{"compound": "ScCoIr", "space_group": "Imma", "method": "r²SCAN", "imaginary dielectric function ε2 (interband only) at 3 eV": 16, "imaginary dielectric function ε2 (interband only) at 5 eV": 8.7}
{"compound": "Pt₂Bi₃Te", "space_group": "P3̄m1", "method": "r2SCAN+rVV10", "imaginary dielectric function ε2 (interband only) at 0.5 eV": 115, "imaginary dielectric function ε2 (interband only) at 0.75 eV": 58, "imaginary dielectric function ε2 (interband only) at 1 eV": 42, "imaginary dielectric function ε2 (interband only) at 1.25 eV": 29, "imaginary dielectric function ε2 (interband only) at 1.5 eV": 24, "imaginary dielectric function ε2 (interband only) at 2 eV": 20}
{"compound": "Nb₄Ga₂N", "space_group": "Pbam", "method": "r²SCAN", "imaginary dielectric function ε2 (interband only) at 0.5 eV": 50, "imaginary dielectric function ε2 (interband only) at 0.75 eV": 36, "imaginary dielectric function ε2 (interband only) at 1 eV": 31, "imaginary dielectric function ε2 (interband only) at 1.25 eV": 26, "imaginary dielectric function ε2 (interband only) at 1.5 eV": 26, "imaginary dielectric function ε2 (interband only) at 2 eV": 24}
{"compound": "LaInSnGe", "space_group": "Pmmm", "method": "r²SCAN", "imaginary dielectric function ε2 (interband only) at 3 eV": 11, "imaginary dielectric function ε2 (interband only) at 5 eV": 6.4}
{"compound": "ZrP2", "space_group": "Pnma", "method": "r²SCAN", "imaginary dielectric function ε2 (interband only) at 0.5 eV": 26, "imaginary dielectric function ε2 (interband only) at 0.75 eV": 28, "imaginary dielectric function ε2 (interband only) at 1 eV": 27, "imaginary dielectric function ε2 (interband only) at 1.25 eV": 19, "imaginary dielectric function ε2 (interband only) at 1.5 eV": 18, "imaginary dielectric function ε2 (interband only) at 2 eV": 16}
{"compound": "Zr₃InN", "space_group": "C2/m", "method": "r²SCAN", "imaginary dielectric function ε2 (interband only) at 0.5 eV": 42, "imaginary dielectric function ε2 (interband only) at 0.75 eV": 36, "imaginary dielectric function ε2 (interband only) at 1 eV": 31, "imaginary dielectric function ε2 (interband only) at 1.25 eV": 28, "imaginary dielectric function ε2 (interband only) at 1.5 eV": 25, "imaginary dielectric function ε2 (interband only) at 2 eV": 23}
{"compound": "Cu6AuZn5", "space_group": "Immm", "method": "r²SCAN", "imaginary dielectric function ε2 (interband only) at 0.5 eV": 122, "imaginary dielectric function ε2 (interband only) at 0.75 eV": 37, "imaginary dielectric function ε2 (interband only) at 1 eV": 16, "imaginary dielectric function ε2 (interband only) at 1.25 eV": 7.6, "imaginary dielectric function ε2 (interband only) at 1.5 eV": 4.2, "imaginary dielectric function ε2 (interband only) at 2 eV": 1.9}
{"compound": "Sc₂BiP", "space_group": "R3̄m", "method": "r²SCAN", "imaginary dielectric function ε2 (interband only) at 3 eV": 16, "imaginary dielectric function ε2 (interband only) at 5 eV": 8.3}
{"compound": "Ni2BiAs", "space_group": "Pbcm", "method": "r²SCAN", "imaginary dielectric function ε2 (interband only) at 3 eV": 15, "imaginary dielectric function ε2 (interband only) at 5 eV": 7.6}
{"compound": "LaPd3Ge2", "space_group": "P63/mmc", "method": "r²SCAN", "imaginary dielectric function ε2 (interband only) at 3 eV": 9.9, "imaginary dielectric function ε2 (interband only) at 5 eV": 6.9}
{"compound": "ZrInBi", "space_group": "I4/mmm", "method": "r2SCAN+rVV10", "imaginary dielectric function ε2 (interband only) at 0.5 eV": 72, "imaginary dielectric function ε2 (interband only) at 0.75 eV": 43, "imaginary dielectric function ε2 (interband only) at 1 eV": 34, "imaginary dielectric function ε2 (interband only) at 1.25 eV": 26, "imaginary dielectric function ε2 (interband only) at 1.5 eV": 22, "imaginary dielectric function ε2 (interband only) at 2 eV": 21}
{"compound": "CaAg2Al2", "space_group": "P4/nmm", "method": "r²SCAN", "imaginary dielectric function ε2 (interband only) at 3 eV": 5.1, "imaginary dielectric function ε2 (interband only) at 5 eV": 4.6}